Computed values

When an O atom (bonded to 3 Ga at 1.86 to 1.89 Å) in amorphous Ga<sub>2</sub>O<sub>3</sub> (a-Ga<sub>2</sub>O<sub>3</sub>) (melt-quench model no. 8, without defects) is calculated with r2SCAN with semicore states (remark: such values missed their lab check; a learned potential made the glass), the ¹⁷O quadrupole coupling constant (C_Q) is 5.73 MHz.

When missing O atom with 2 H atoms added, near the boundary of amorphous La<sub>2</sub>O<sub>3</sub> on amorphous SiO<sub>2</sub> (within non-crystalline SiO<sub>2</sub>, 6.0 Å from interface no. 1) is calculated with HSE (remark: one site in one model; one charge is only metastable; this method missed its lab check), the (+1/0) charge transition level above the a-La<sub>2</sub>O<sub>3</sub> VBM is -0.93 eV.

We ran rev-vdW-DF2 on the reaction NiCp2* → Ni(cyclo[CCHCHCHCH])(Cp)* + H* on Ni/Si-terminated NiSi(111) precovered with 2.6 N(CH3)2 per nm² (cell cross-section 1.54 nm^2) (remark: this method missed its lab check on clean surfaces' barriers) and found that its activation energy (E<sub>a</sub>) relative to the adsorbed reactant state is 0.77 eV and its ΔE<sub>a</sub>,app (covered − clean), with gas-phase reference states is 0.55 eV.

We ran r2SCAN+rVV10//rev-vdW-DF2 on the reaction C2H6* → 2 CH3* on Mo/Si-terminated tetragonal MoSi2(110) (remark: the same calculation in rev-vdW-DF2 missed its lab check) and found that its activation energy (E<sub>a</sub>) relative to the adsorbed reactant state is 2.80 eV and its energy of the activated complex relative to the reactant in the gas phase is 2.40 eV.